Simulation summary

- titanium tin carbide MAX phase: r2SCAN r2SCAN resistivity of a square wire of width 8 nm at room temperature 20.7 micro-ohm cm
- tetragonal ZrAl₂Ge (I4/mmm): OFR2 bulk modulus B_0 113 GPa
- orthorhombic magnesium hydroxyfluoride (Pnma): derived from the RPA on the volume (on r²SCAN's orbitals) theoretical density from the RPA equilibrium volume 2.778 g/cm^3; vs expt.: Mg(OH)F (phase not stated): density 2.743 g/cm³ (X-ray density, X-ray cell volume)
- Fe9Ge (C2/m): r2SCAN magnetic moment 2.29 μB/atom
- rhombohedral NaIrS₂(101̄7) surface (R3̄m): r2SCAN surface formation energy 0.74 J/m2
- monoclinic strontium tellurite (P2₁/m): HSE06 calculated minimum direct energy gap 3.11 eV
- V5Mn4Os (P4/mmm), (215) surface: r2SCAN surface formation energy 2.61 J/m2
- cubic perovskite yttrium orthoaluminate (Pm3̄m): HSE06 magnetic moment 0.00 μB/atom